Simulation summary

- gas-to-solid reaction forming one Mo(s) from MoCl5(g) and 5/2 CH3OH(g), with 5/2 HCHO(g) and 5 HCl(g) as by-products: ωB97M-V with measured sublimation enthalpies (remark: this method missed its lab check) reaction enthalpy ΔH at T = 298 K 1.39 eV